DFT results

r²SCAN+rVV10 predicts that Cr2RuS5 (space group C2/c) has a density of 4.63 g/cm³, an energy above competing phases of 182 meV/atom, a cohesive energy of 4.45 eV/atom and a states at Fermi level of 0.28 per eV per atom.